At the DFT-r2SCAN level, Ag4 Ca3 Sr1 [P3m1] shows a volume of 33 Å³ per atom.
At the DFT-PBEsol level, Co2 Cr1 Ge1 [P4/mmm] shows a volume of 11 Å³ per atom.
At the DFT-r2SCAN level, IrIn2 [Fddd] (+1.5% biaxial strain in the (001) plane) shows a longest distance from In to its first shell of neighbours of 3.168 Å and a strain normal to the (001) plane of -1.183 %.
According to DFT-PBEsol, Au1 C4 Cs2 Cu1 [P4/mmm] has a bulk modulus of 32 GPa.
According to DFT-PBEsol, NaPrRuH6 [P42/mmc] has a net moment of 0.2 μB per atom.
At the HISS level, α-O [C2/m] (at 4.5 GPa) shows a net moment of 1.0 μB per atom.
At the DFT-r2SCAN level, RhAgIr6 [P4/mmm] shows a density of states within about 0.2 eV of the Fermi level of 1.218 states/eV per atom, a shear modulus (Hill average) of 154.1 GPa, a Young's modulus (Hill average) of 397.7 GPa, an elastic constant C11 of 491.6 GPa, an elastic constant C12 of 225.6 GPa and an elastic constant C13 of 235.3 GPa.
At the HISS level, Co2 Cu1 Si2 [R3m] shows a density of states within about 0.2 eV of the Fermi level of 0.206 states/eV per atom.
According to DFT-r2SCAN, Al1 In5 N7 Y1 [R3m] (remark: doubtful) has a hole mass (harmonic mean over directions) of 0.673 m_e.
According to DFT-PBEsol, Cd2 S3 Se3 Zn4 [P1] has a volume of 22 Å³ per atom.
According to r²SCAN+D3(BJ), Hf2Ta2S5Se3 [P3m1] (at 6 GPa) has a lattice constant a of 3.466 Å, a lattice constant c of 22.50 Å, a density of 7.918 g/cm³, a mean distance to the nearest neighbour of 2.503 Å, a shortest distance from S to its first shell of neighbours of 2.463 Å and a longest distance from S to its first shell of neighbours of 2.477 Å.
At the DFT-r2SCAN level, Nb10 Ta1 [C2/m] (ε$_{biax}$ = +1.5% in the (001) plane) shows a volume of 18 Å³ per atom.
At the DFT-r2SCAN level, Ir1 Ni1 Sr1 [Imma] (ε_[100] = +1.6%, uniaxial) shows a density of states within about 0.2 eV of the Fermi level of 0.718 states/eV per atom, an energy relative to the unstrained cell of 2.082 meV/atom and a uniaxial stress, positive in tension of 1.955 GPa.
At the r²SCAN+D3(BJ) level, Sn4Ta4TeSe3 [I4mm] (+2% biaxial strain in the (001) plane, other dimensions held) (remark: doubtful) shows an energy relative to the unstrained cell of 9.941 meV/atom.
According to PET-OMat-S (machine-learned potential), Al2 Fe2 Pt1 Rh1 Ti2 [P-4m2] has a volume of 14 Å³ per atom.
At the DFT-PBEsol level, Al3 Ti2 Zn3 [Pmmm] shows an energy of formation of -0.4 eV per atom.